Calculated properties

[r²SCAN+rVV10 shifted to the HSE06 gap] Ba8As5H (I-4): long-wavelength refractive index = 2.85, electronic dielectric constant = 8.13, refractive index n (λ = 589 nm) = 3.83, zero-frequency electronic birefringence Δn(0) = 0.119, Δn(589 nm) = 0.642, photon energy at which the direct absorption coefficient reaches 1 μm⁻¹ = 1.85 eV